[r2SCAN with HSE06's shift] a-Te-As-Ge (38 at.% As and 22 at.% Ge, balance Te) (remark: a learned potential made the glass): refractive index at 1550 nm = 4.224
[r2SCAN with HSE06's shift] a-Ge-Se-Te (32 at.% Se and 20 at.% Te, balance Ge) (remark: a learned potential made the glass): refractive index at 1550 nm = 4.040